{"formula": "K1 Li2 S4 Sb1", "sg": "I-42m", "case": "sheared by +4.5% between the [110] and [001] axes", "xc": "r2SCAN", "average nearest-neighbour interatomic distance [angstrom]": 2.486, "shortest Sb–neighbor distance in the first coordination shell [angstrom]": 2.337, "longest Sb–neighbour distance in the first coordination sphere [angstrom]": 2.349}